Calculated properties

HSE06 gives Al/Cl co-substituted tetragonal ZrO2 of space group P42/nmc, with Al on 6.25% of cation sites and Cl on 3.12% of anion sites (fully relaxed, single Zr30Al2O62Cl2 SQS) (remark: the same calculation in r2SCAN+rVV10 missed its lab check; the tetragonal cell is distorted, and is tetragonal only on average) a mean static permittivity (at fixed strain) of 37.8, a lowest principal static permittivity (at fixed strain) of 18.3, a middle principal static permittivity (at fixed strain) of 47.2 and a highest principal static permittivity (at fixed strain) of 47.9.